Compound, Space group, Method, Remark, top zone-centre optical mode [1/cm]
BeCd2S2Se, I-4m2, PET-OMAD-S (machine-learned potential), without LO-TO splitting, 504